Calculated properties

Task: estimate the r²SCAN result for the (001) tetragonal double perovskite Sr2CdWO6 surface (CdWO4 termination above O, from the bulk band edges).
Answer: IP 5.95 eV

Task: estimate the r²SCAN result for the (210) zinc silicate-III surface (#62) (O termination above Zn and O).
Answer: energy of occupied surface states above the valence band maximum 0.38 eV and direction-averaged surface stress (tensile positive) -0.8 N/m

Task: estimate the r2SCAN+rVV10 with HSE06 band edges result for a chromium dopant on a scandium site in ScSbTe3 (#62).
Answer: number of unpaired electrons (q = 0) 3 and number of unpaired electrons (q = -1) 4

Q: What does HSE give for Mg on C's site next to O on C's site in C (Fd-3m)?
A: The total magnetisation (charge state +2) is 2 μ_B, the total magnetisation (charge state -1) is 1 μ_B and the total magnetisation (charge state -2) is 0 μ_B.